{"formula": "(0001)-oriented LaF₃ surface", "case": "top La atom (originally bonded to 9 F) carrying 3 hfac (the surface has 3 F fewer), 1.33 nm² supercell", "xc": "r2SCAN+rVV10", "remark": "a state may be metastable; crowded by its periodic images", "Bader net atomic charge (NAC) of La [e]": 2.42, "sum of the Bader charges of the ligands [e]": -2.49, "outward shift of the La atom [angstrom]": 0.34, "d_min(La–surface) [angstrom]": 2.41, "residual coordination number of the La atom to the surface": 6}